Simulation summary

bare Cu(111) slab, surface Cu atom (bonded to 9 Cu, and to Si and Br of the adsorbate; 0.1 Å above the adsorbate-free surface's top heavy atom) beside reacted SiH2Br2 (split into BrH2Si (on Cu) and Br (on Cu)), coverage = 1.14/nm2 by RPBE ΔSCF on r2SCAN+rVV10 geometries (remark: its lab check passed, but had no case like this; other products may be lower) => core-level Cu 2p3/2 binding energy (from the Fermi level, calibrated to one measured line) 932.81 eV, core-level Cu 2p3/2 binding-energy shift (relative to the substrate's own line) 0.00 eV